When a (001)-oriented Ag1 B1 Se2 surface in P-1, triclinic (outermost layer Se, subsurface Se and B) is calculated with r2SCAN+rVV10, the calculated gap at face is 1.12 eV.

When the (010) surface of Na2Mg2FeH8 in Pbam (ending in H over NaH) is calculated with r²SCAN, the calculated gap at face is 2.36 eV.

We ran r²SCAN on a (110)-oriented Al2 P4 Sr3 surface in C2/c, monoclinic (outermost layer Sr, subsurface P) and found that its calculated gap at face is 1.63 eV.

When a (110)-oriented β-germanium telluride surface (outermost layer a half layer of GeTe, subsurface GeTe) is calculated with r2SCAN+rVV10, the calculated gap at face is 0.12 eV.

We ran r2SCAN+U on a (001)-oriented F5 Mn1 V1 surface in C2/c, monoclinic (outermost layer a half layer of MnF, subsurface F) and found that its calculated gap at face is 1.48 eV.

When the (100) surface of yavapaiite-type BaGe(PO4)2 in C2/m (ending in O over O and P) is calculated with r²SCAN, the calculated gap at face is 3.34 eV.

When a (110)-oriented F3 N1 Sr3 surface in Pm-3m, cubic (outermost layer a half layer of Sr2F2, subsurface SrNF) is calculated with r²SCAN (remark: The ionisation energy lies outside the usual range, so it may be wrong), the calculated gap at face is 0.61 eV.

When a (10-1)-oriented Ag1 Se4 Sn2 Y1 surface in P2/m, monoclinic (outermost layer a half layer of AgSnSe2, subsurface YSnSe2) is calculated with r2SCAN+rVV10, the calculated gap at face is 0.64 eV.

When the (110) face of sodium indium tungstate (NaInW2O8) in P2/c, monoclinic (outermost layer a half layer of O, subsurface a half layer of O, WO, In, a half layer of O and 2 O) is calculated with r²SCAN, the calculated gap at face is 3.71 eV.

We ran r2SCAN+rVV10 on a (001)-oriented Au1 In1 Se2 surface in I-42m, tetragonal (outermost layer Au, subsurface 2 Se) and found that its calculated gap at face is 1.80 eV.

We ran r²SCAN on the (110) face of lithium tetrafluoroantimonate (LiSbF4) in P213, cubic (outermost layer SbF, subsurface F) and found that its calculated gap at face is 5.15 eV.

When a (110)-oriented F3 Nb2 O2 surface in C2/c, monoclinic (outermost layer F, subsurface F, Nb and O) is calculated with r²SCAN, the calculated gap at face is 0.00 eV.

We ran r²SCAN on the (110) surface of K3AuSn4 in Pmmn (ending in half a plane of K over K and Sn) and found that its calculated gap at face is 0.48 eV.

We ran r2SCAN+rVV10 on a (1-10)-oriented C8H8NO9Pr surface in P-1, triclinic (outermost layer a half layer of H, subsurface C, H, HO, 2 H, CO, C and CHO3) (remark: 4f levels left out) and found that its calculated gap at face is 0.00 eV.

When the (130) face of sodium iron trifluoride (NaFeF3) in Cmcm, orthorhombic (outermost layer NaF, subsurface 2 F) is calculated with r2SCAN+U, the calculated gap at face is 2.80 eV.

When a (10-10)-oriented F6 Fe1 Li1 Mn1 surface in P321, trigonal (outermost layer a half layer of F, subsurface a half layer of F and F) is calculated with r2SCAN+U, the calculated gap at face is 1.90 eV.

When the (100) surface of C14H14CuN4O8 in P-1 (ending in H (out of OH) over half a plane of H, half a plane of C, C, half a plane of H, half a plane of H, N, N, half a plane of C, C, C, half a plane of H, H, O (out of OH) and CO) is calculated with r2SCAN+rVV10, the calculated gap at face is 1.81 eV.

We ran r2SCAN+U on a (110)-oriented Ca1 Co1 O6 Si2 surface in C2/c, monoclinic (outermost layer O (out of SiO2), subsurface SiO (out of SiO2) and O) and found that its calculated gap at face is 3.17 eV.

We ran r²SCAN on the (10-10) surface of Fe(IO3)3 in P63 (ending in O over O, I and O) and found that its calculated gap at face is 1.56 eV.

We ran r²SCAN on a (11-20)-oriented Cr1 La3 O6 S3 W1 surface in P63/m, hexagonal (outermost layer a half layer of La, subsurface S) and found that its calculated gap at face is 1.95 eV.

We ran r²SCAN on a (011)-oriented C1 Cs1 N5 surface in P21/c, monoclinic (outermost layer N, subsurface CsN) and found that its calculated gap at face is 2.41 eV.

When the (10-12) surface of LiBaSb in P63/mmc (ending in LiSb over 2 Ba) is calculated with r2SCAN+rVV10, the calculated gap at face is 1.04 eV.

We ran r²SCAN on a (110)-oriented Ge1 O5 Sc2 surface in C2/c, monoclinic (outermost layer O, subsurface 2 O) and found that its calculated gap at face is 4.08 eV.

We ran r²SCAN on the (110) surface of chalcopyrite AgAlS2 in I-42d (ending in S over AgAl) and found that its calculated gap at face is 2.51 eV.

We ran r2SCAN+U on a (01-12)-oriented F6 Si1 V1 surface in R-3, rhombohedral (outermost layer F, subsurface 2 F) and found that its calculated gap at face is 2.78 eV.

We ran r2SCAN+rVV10 on a (10-1)-oriented H4 Na1 O8 P1 S1 surface in P21, monoclinic (outermost layer NaHO, subsurface O) and found that its calculated gap at face is 6.34 eV.

We ran r²SCAN on a (01-12)-oriented dolomite-type MgSn(BO3)2 surface (outermost layer a half layer of O, subsurface a half layer of B2O2, a half layer of O and MgSn) and found that its calculated gap at face is 4.15 eV.

We ran r2SCAN+rVV10 on the (001) face of arsenic triselenide (As2Se3) in C2/m, monoclinic (outermost layer As, subsurface Se) and found that its calculated gap at face is 0.63 eV.

We ran r2SCAN+U+rVV10 on a (001)-oriented C8H16CoO12 surface in P-1, triclinic (outermost layer H, subsurface H and O) and found that its calculated gap at face is 2.16 eV.

When the (101) face of strontium nickel tungstate (Sr2NiWO6) in I4/m, tetragonal (outermost layer a half layer of Ni, subsurface O) is calculated with r2SCAN+U, the calculated gap at face is 2.41 eV.

When a (21-34)-oriented O12 Te1 Y6 surface in R-3, rhombohedral (outermost layer Y2O3, subsurface Y2TeO6) is calculated with r²SCAN, the calculated gap at face is 1.38 eV.

When the (010) surface of AgNiF3 in Cmcm (ending in Ag over 2 F) is calculated with r2SCAN+U, the calculated gap at face is 1.62 eV.